Simulation summary

Formula	Symmetry	System	Functional	Mean nearest-neighbour (NN) spacing [Å]	Film thickness (nucleus to nucleus) [Å]	Minimum nearest-neighbour distance [Å]
Co$_3$Ni$_2$Pd	P$\bar{6}$m2	(11$\bar{2}$0) surface, 6.3 Å film	r2SCAN	2.407	5.714	2.341